Computed values

Compound  Symmetry  Case  Functional  Remark  Substitution energy [eV]
hexagonal WTaS$_{4}$  No. 187  iodine atom occupying a sulfur lattice site (next to 3 Ta), site fraction 1/16  rev-vdW-DF2  -  0.62
sphalerite (zinc sulfide)  -  selenium atom occupying a sulfur lattice site, site fraction 1/16  DFT-PBEsol  doubtful  0.36
rhombohedral Al$_{2}$Ru$_{4}$NbTi  No. 166  tin atom occupying an aluminum lattice site, site fraction 1/8  DFT-PBE  doubtful: it includes the strain energy of another functional's geometry  1.33
trigonal NbSSe  No. 164  tungsten atom occupying a niobium lattice site, site fraction 1/8  DFT (LDA)  doubtful: it includes the strain energy of another functional's geometry  1.05